clean cobalt (0001) versus OH-terminated amorphous SiO2 (4.1 OH/nm²), initial uptake of tricarbonyl(trimethylenemethane)ruthenium after the inhibitor ethanol (100 Pa; a full layer wherever it stays), precursor partial pressure 10 Pa by transition-state theory on r2SCAN+rVV10 (no better than guessing on published processes) (remark: this method missed its lab check on sticking probabilities; first steps on ideal surfaces, not a film's selectivity; one patch of a glass that a learned potential made; the reference surface relaxed to a lower form; the slab has a lower form; this approach missed its lab check on selectivity; uptake on Co(0001) is rough) → log10 uptake rate on Co(0001) minus log10 uptake rate on SiO2 at 150 °C -8.6